Computed values

Formula  Symmetry  Functional  Volume [Å³ per atom]
SnZnLi2O4  #82  r²SCAN+rVV10  11.6
In5CuSe8  #111  r²SCAN+rVV10  27.5
Tl3CdCl5  I4/mcm  r²SCAN+rVV10  28.1
TcMoP  #189  DFT-r2SCAN  13.8